Na3Ag2Cl5 (space group C2/m), -0.75% uniaxial strain along [001] / PET-OMat-S (machine-learned potential) / volume: 22.6 Å³ per atom